When zirconium interfacial diffusion at the coincidence-lattice interface of Ir(111) against O-terminated SiO2 α-quartz (0001) (coincidence-site match of 13:4 surface cells, θ = 13.9°, SiO2 strain -0.4%, -0.4%) is calculated with RPBE (remark: the same calculation in r2SCAN missed its lab check; an idealized interface; metastable, as the host can rebuild around the defect; the defect probably lies lower away from the interface), the ΔE_int for Zr (interstitial or interstitialcy, relative to the most stable Zr state there) is 0.86 eV.